At the CCSD(T)//ωB97X-D3(BJ) level, the ligand redistribution InCl₃(g) + SiF₄(g) → InCl₂F(g) + SiClF₃(g) (remark: not checked against measurements) shows an enthalpy change of the reaction at 298 K of 116.5 kJ mol⁻¹.

At the optB88-vdW//rev-vdW-DF2 level, hydrogen loss from adsorbed HCOOH (HCOOH* → COOH* + H*) on the Rh(111) slab carrying 1.9 preadsorbed C5H4Me groups per nm² (1.57 nm² of surface per periodic cell) (remark: the same calculation in rev-vdW-DF2 missed its lab check on clean surfaces' barriers) shows a barrier height from the adsorbed reactant to the transition state of 0.42 eV and a reverse reaction barrier with respect to separately adsorbed products of 1.11 eV.

At the DFT (r2SCAN) level, the recoil ejection of SiHCl2 from the surface of Si(110), with one H on each top Si atom, then modified (added HCl: 4.8 per nm²) (kick along the outward normal to the group SiHCl2 as a whole, which has 1 Si-Si bond to the surface and whose Si lies 1.91 Å below the highest atom, 1.25 nm² cell at 0 K) shows a length of its Si-Si bond to the surface (before the kick) of 2.33 Å, a mean Si-Cl bond length within the group before the kick of 2.05 angstrom, a Si-H interatomic distance within the group, before the kick of 1.47 angstrom and a total Bader charge of the group before recoil of -0.19 e.

At the r²SCAN+rVV10 level, an Al atom (bonded to H and 2 C, and to 2 O of the surface) of intact adsorbed AlHMe2 on HfO₂(-111) (monoclinic, hydroxylated, 2.3 terminal OH nm⁻² + 2.3 bridging OH nm⁻²) (surface coverage 0.76 nm⁻²) (remark: a bond of the surface opens) shows a d_Al-H of 1.78 angstrom, a smallest bond length d(Al–C) of 1.98 angstrom, a longest Al–C bond of 2.06 angstrom, a smallest r(Al–O) to a substrate atom of 1.86 angstrom, a maximum Al–O bond distance to the substrate of 1.96 angstrom and a height above the topmost non-hydrogen atom of the adsorbate-free surface of 0.5 angstrom.

According to r²SCAN+rVV10, the etch step (*O)SiF3 + ClF3(g) → *OClF2 + SiF4(g) (ClF3 breaking the last Si-O back bond; once the site has reacted with 1 HF) on α-quartz SiO₂(0001) slab at a geminal hydroxyl coverage of 9.7 OH/nm² (computational cell spanning 1.44 nm² in the surface plane) (remark: not checked against measurements) has a pre-reaction adsorption energy (negative = favorable) of -0.51 eV, a ΔE_rxn with reactants and products at infinite separation of 0.26 eV, a ΔE_rxn (separated reactants → separated products, best site found) of -0.39 eV and an energy change on forming the adsorbed products from the separated reactants of -0.13 eV.

At the HSE06-D3(BJ)//r²SCAN+rVV10 level, the reaction OH* + N2H4 → NHNH2* + H2O (surface group's replacement) on hydroxylated α-Al2O3(0001), with 15.3 bridging OH per nm² (1.37 nm² cell) (remark: not checked against measurements; the product isn't quite the equation's) shows a reaction energy with reactants and products at infinite separation of 2.88 eV, a pre-desorption reaction energy E_rxn (vs. separated reactants) of 2.15 eV and an energy of desorption of the volatile reaction product of 0.73 eV.

According to PBEsol on r²SCAN geometries, vacancy-assisted Rh migration in WSi₂ (tungsten silicide) (No. 139) (at a Si lattice site with a paired Si vacancy, rich limits bounded by the pure elements or by spontaneously forming vacancies, no competing compounds included) (remark: the same calculation in r2SCAN missed its lab check; may not be converged with the cell's size; an upper bound; diffusion in real samples may be far faster) has a W-rich activation energy for diffusion via equilibrium vacancies of 2.17 eV and a Si-rich activation energy for diffusion via equilibrium vacancies of 2.84 eV.

At the r²SCAN with semicore states level, a Zn atom (bonded to 4 O at 1.92 to 2.16 Å) in InGaZnO₄ (amorphous, quench rate = 3 K/ps) (undefected host, quenched structure no. 6) (remark: such values missed their lab check; a learned potential made the glass) shows a C_Q(⁶⁷Zn) of -28.1 MHz.

According to r²SCAN+rVV10, the Mo interstitial embedded within the layer of free-standing monolayer MoSi₂N₄ (remark: the same atoms are lower as another defect; not checked against measurements) has an E_form (neutral, bcc Mo reference) of 8.46 eV.

At the r²SCAN with HSE06 band edges level, Se on O's site in WO3 (P21/c) (on the 4e site with 2 W neighbours at a mean 1.97 Å) (remark: a lower state may be missing; a charge may not be stable; a further charge may be stable) shows an upper limit of the stable charge-state range of 6 e.

According to r²SCAN ΔSCF on r²SCAN+rVV10 geometries, a C atom (bonded to H, O and 2 C) of intact adsorbed iPrOH on bare Pt(111) (coverage 0.94 per nm²) has an EB(C 1s) (EF = 0, calibrated to one experimental line) of 285.69 eV.

At the PBEsol on r²SCAN geometries level, Sb on Ru's site in amorphous Ru80P20 (mean over sites) (remark: not checked against measurements; a learned potential made the glass; some hops end in hardly any well; sites were chosen for an easy hop of the host's atom) shows an Em into a neighbouring V_Ru of 0.57 eV.

At the DFT (r2SCAN) level, Mn substituting for Ni at the Σ5 (210)[001] symmetric tilt grain boundary in NiAl with the CsCl structure (one solute per 0.73 nm² of boundary area) (remark: not checked against measurements) shows a lowest segregation energy, referenced to a substitutional site in bulk NiAl (negative values favour segregation) of -0.54 eV.

At the hybrid DFT (HSE06) level, a Bi_Zr center in monoclinic ZrO₂ (charge 0, spin 1/2, about C1 symmetry, nucleus: O with 2 Zr at 2.05 to 2.14 Å and 1 Bi at 2.13 Å, 2.13 Å from the atom with the most spin) (remark: this charge is never the stable one) shows a PAW-sphere p spin population of the atom of 0.094 electrons.

According to r²SCAN on HSE06 geometries, the Si_B–Hᵢ pair in h-BN (No. 194) (at the measured lattice, charge +1, spin 1/2, about Cs symmetry, nucleus: H with 1 N at 1.03 Å, part of the defect, 2.24 Å from the atom with the most spin) (remark: this charge is never the stable one) has an A_iso(¹H) of 28.9 MHz, an axial component b of the ¹H hyperfine tensor (with A∥ = a + 2b) of 3.05 MHz and a net unpaired spin inside the atomic Voronoi polyhedron of 0.021 electrons.

According to DFT-PBEsol, diffusion of O along the Σ11 (332)[1-10] symmetric tilt GB in fcc Cu (remark: the same calculation in r2SCAN missed its lab check) has an Ea along [1-10], with any defect formation energy included of 0.29 eV, an Ea along [11-3], with any defect formation energy included of 1.28 eV, a change in diffusion activation energy from bulk to boundary (direction of lowest activation energy) of -0.28 eV and an activation enthalpy of s·δ·Dgb relative to volume diffusion, lowest-energy direction of -1.34 eV.

According to r²SCAN-D4/SMD//B3LYP-D4, SiF₃(SiH₃) + NH₂OH → SiF₃(ONH₂) + SiH₄ (in water) (pure water as a continuum only, non-dissociated solutes at 1 mol/L) (remark: checked against only a few measurements) has a reaction Gibbs energy ΔrG at 25 °C of -100.8 kJ mol⁻¹.

At the r²SCAN+rVV10 on r²SCAN geometries level, the recoil ejection of H from the surface of initially clean Mo(110) surface with H at a coverage of 28.6 × 10¹⁴ cm⁻² (outermost H coordinated to 1 Mo of the surface, kicked straight out along the normal, lateral cell area 0.84 nm², 0 K) (remark: the same calculation in r2SCAN missed its lab check on differences between elements' cohesive energies) shows a rigid dissociation energy for loss of neutral H (no atoms relaxed) of 2.75 eV.

At the optB86b-vdW on r²SCAN geometries level, an Au_Nb center in NbSi₂ (niobium silicide) (No. 180) (chemical potentials bounded by the elemental phases or spontaneous vacancy formation, competing compounds not considered) (remark: not checked against measurements) shows a dissolution energy of Au from bulk Au (Nb-rich) of 3.40 eV and a dissolution energy of Au from bulk Au (Si-rich) of 1.80 eV.

According to HSE06 on r²SCAN geometries, an O atom (bonded to 3 Ga; 3.89 Å from the defect) at an O vacancy holding one H (charge +1; as H on metal; the missing O was bonded to 2 Ga and 1 Zn; nearest metals Ga at 1.7 Å, Zn at 1.8 Å, Ga at 3.0 Å, Zn at 3.3 Å and Ga at 3.5 Å) in amorphous Ga-Zn-O with Ga:Zn = 2:1 (remark: such values missed their lab check; a learned potential made the glass) has a ¹⁷O NMR quadrupolar coupling parameter C_Q of 5.35 MHz.

According to r²SCAN+rVV10//rev-vdW-DF2, CH₃CHCH₃ adsorbed on Al/Cu-terminated θ-CuAl₂(101) (remark: the same calculation in rev-vdW-DF2 missed its lab check) has an E_f (vs. CH₄(g), H₂(g)) of 1.62 eV.

At the RPBE//rev-vdW-DF2 level, Ir(CH₂CCH₂)(CO)₃* → Ir(CO)₃* + CH₂CCH₂* on CH₃C-precovered Ir(111) (6.2 CH₃C/nm²) (1.61 nm² of surface per periodic cell) (remark: the clean surface's cell may differ in width) shows a transition-state destabilisation relative to the clean surface, both energies referenced to the gas (positive = less stable) of 3.06 eV.

According to binary-encounter-Bethe (BEB) theory on G0W0 levels//ωB97X-D3(BJ), gaseous Zr(O)H2 (name: dihydridooxozirconium) (remark: not checked against measurements) has a peak value of the total electron ionisation cross-section Q_ion of 7.77 Å² and an electron energy at which the ionization cross section peaks of 71 eV.

According to PBEsol on HSE06 geometries, the Na_Mg–Hᵢ pair in MgO (magnesium oxide) (charge -1, spin 1/2, about C3v symmetry, nucleus: Mg with 1 H at 1.86 Å and 6 O at 2.09 to 2.19 Å, 1.86 Å from the atom with the most spin, mean of 3 alike) (remark: this charge is never the stable one; the isotropic part lacks core polarization) has an isotropic hyperfine constant a(²⁵Mg) of 0.04 MHz and an anisotropic ²⁵Mg hyperfine coupling constant b (A∥ = a + 2b) of -0.76 MHz.